First-principles data

crystal & system & theory & remark & result \\
\hline
bare Ir(111) & band of the Ir-H stretch of IrH bonded to 9 Ir (one mode per cell) at the reacting site after the step H2O → OH* + H* (H2O dissociates at a bond to H), 1.0 nm² cell & DFT-PBEsol & the product may have lower forms & ⟨d⟩ of the stretching bonds 1.611 angstrom \\
α-cristobalite SiO$_2$(101) slab bearing 4.9 single silanols (≡Si-OH) per square nanometer of surface & band of the O-H stretch of hydrogen-bonded OH bonded to Ge (the higher in wavenumber of 2 such; one mode per cell) at the reacting site before the step Ge-O-H* + HfCl4 → Ge-O-HfCl3* + HCl (earlier: GeCl4 binds at O-H and loses Cl as HCl, then H2O replaces the grafted group's Cl with OH, releasing HCl (three times)), 1.6 nm² supercell & rev-vdW-DF2 & - & ⟨d⟩ of the stretching bonds 0.990 angstrom \\
otherwise H-terminated Si(110) & band of the Si-C stretch of CH3 bonded to Si (one mode per cell) at the reacting site after the step SiH3CH3(g) → SiH3* + CH3* (at two bonded surface atoms (bare Si and bare Si)), 1.3 nm² supercell & r2SCAN+rVV10 & the product may have lower forms & ⟨d⟩ of the stretching bonds 1.890 angstrom; bond-parallel Cartesian force constant k$_∥$ between the two bonded atoms 12.6 eV/Å² \\
Ge(100)-(2×1) with coadsorbed SH and H (one pair per dimer, all SH along one edge of the dimer row) & band of the symmetric C-H stretch of CH3 bonded to Si (3 modes per cell) at the reacting site after the step S-H* + SiMe3(NMe2) → S-SiMe3* + HNMe2, 1.3 nm² supercell & DFT-PBEsol & the product may have lower forms & ⟨d⟩ of the stretching bonds 1.104 angstrom \\
amorphous HfO$_2$ slab bearing 6.7 OH per square nanometer of surface & band of the Hf-O stretch of OH bonded to two Hf (mixed with the Hf-Cl stretch of Cl bonded to Hf; the lower in wavenumber of 2 such; one mode per cell) at the reacting site after the step O-HfCl3* + H2O → O-HfCl2(OH)* + HCl (earlier: HfCl4 binds at O-H and loses Cl as HCl), 1.2 nm² supercell & DFT-PBEsol & one small patch, and a learned potential made the glass; the product may have lower forms & ⟨d⟩ of the stretching bonds 2.269 angstrom \\
amorphous InGaZnO$_4$ slab bearing 6.9 OH per square nanometer of surface & band of the O-H stretch of OH bonded to Ga (one mode per cell) at the reacting site before the step O-H* + O-SiMe2(NMe2)* → (O)2SiMe2* + HNMe2 (earlier: SiMe2(NMe2)2 binds at O-H and loses NMe2 as HNMe2), 1.2 nm² supercell & rev-vdW-DF2 & one small patch, and a learned potential made the glass & ⟨d⟩ of the stretching bonds 0.974 angstrom \\
Ru(0001) with a (2×2) O adlayer at quarter-monolayer coverage in hcp hollows & band of the C-H stretch of CH bonded to two C and Pt (the higher in wavenumber of 2 such; 3 modes per cell) at the reacting site after the step Pt(MeCp)Me3 → Pt(MeCp)Me2* + Me*, 1.0 nm² supercell & r2SCAN+rVV10 & the product may have lower forms & ⟨d⟩ of the stretching bonds 1.081 angstrom; bond-parallel Cartesian force constant k$_∥$ between the two bonded atoms 33.9 eV/Å² \\
NH$_2$/NH-terminated β-Si$_3$N$_4$(0001) (6.0 NH$_2$ nm⁻², 6.0 NH nm⁻²) & band of the Si-N stretch of NH bonded to Hf and Si (mixed with the twist of NH2 bonded to Hf and Si; one mode per cell) at the reacting site after the step N-H* + N-Hf(NH2)3* → (N)2Hf(NH2)2* + NH3 (earlier: HfCl4 binds at N-H and loses Cl as HCl, then NH3 replaces the grafted group's Cl with NH2, releasing HCl (three times)), 1.5 nm² supercell & DFT-PBEsol & the product may have lower forms & ⟨d⟩ of the stretching bonds 1.734 angstrom \\
bare TiN(100) surface & band of the symmetric C-H stretch of CH3 bonded to Si (3 modes per cell) at the reacting site after the step SiMe3Cl → SiMe3* + Cl*, 1.2 nm² supercell & rev-vdW-DF2 & the product may have lower forms & ⟨d⟩ of the stretching bonds 1.108 angstrom \\
bare GaAs(110) surface & band of the symmetric Mo-O stretch of O bonded to Ga and Mo (one mode per cell) at the reacting site after the step MoO2Cl2 → MoO2Cl* + Cl*, 1.4 nm² supercell & DFT-PBEsol & the product may have lower forms & ⟨d⟩ of the stretching bonds 1.732 angstrom \\
hydroxyl-covered (0001) facet of hexagonal-phase La$_2$O$_3$ (10.0 OH/nm²) & band of the O-H stretch of hydrogen-bonded OH bonded to two La (one mode per cell) at the reacting site before the step O-H* + MoO2Cl2 → O-MoO2Cl* + HCl, 1.2 nm² supercell & r2SCAN+rVV10 & one of several forms of this termination & ⟨d⟩ of the stretching bonds 0.969 angstrom; bond-parallel Cartesian force constant k$_∥$ between the two bonded atoms 46.5 eV/Å²; hydrogen-bonded H···O separation 2.12 angstrom \\
AlN(10-10), with one NH2 on each top Al and one H on each top N & band of the antisymmetric Al-N stretch of N bonded to three Al and Hf (3 modes per cell) at the reacting site after the step N-H* + N-Hf(NH2)3* → (N)2Hf(NH2)2* + NH3 (earlier: HfCl4 binds at N-H and loses Cl as HCl, then NH3 replaces the grafted group's Cl with NH2, releasing HCl (three times)), 0.9 nm² cell & rev-vdW-DF2 & the product may have lower forms & ⟨d⟩ of the stretching bonds 1.866 angstrom \\
hydroxylated alpha-Al$_2$O$_3$ (0001) carrying 15.3 × 10¹⁴ bridging OH/cm² & band of the O-H stretch of hydrogen-bonded OH bonded to two Al (the lower in wavenumber of 2 such; one mode per cell) at the reacting site before the step O-SiMe3* + Al2Me6 → O-Al2Me5* + SiMe4 (earlier: SiMe3(NMe2) binds at O-H and loses NMe2 as HNMe2), 1.4 nm² supercell & rev-vdW-DF2 & - & ⟨d⟩ of the stretching bonds 0.985 angstrom \\
hydroxylated (001) surface of monoclinic ZrO$_2$ with 7.5 bridging OH groups per nm² & band of the O-H stretch of hydrogen-bonded OH bonded to two Zr (4 modes per cell), 1.1 nm² supercell & HSE06-D3(BJ) & - & ⟨d⟩ of the stretching bonds 0.970 angstrom \\
zinc-blende ZnS(110) with 1 ML of H$_2$S (one per surface Zn), one-third dissociated into SH and H & band of the Mo-O stretch of O bonded to Mo (the lower in wavenumber of 2 such; one mode per cell) at the reacting site after the step S-H* + MoO2Cl2 → S-MoO2Cl* + HCl, 1.2 nm² supercell & r2SCAN+rVV10 & the product may have lower forms & ⟨d⟩ of the stretching bonds 1.709 angstrom; bond-parallel Cartesian force constant k$_∥$ between the two bonded atoms 43.9 eV/Å² \\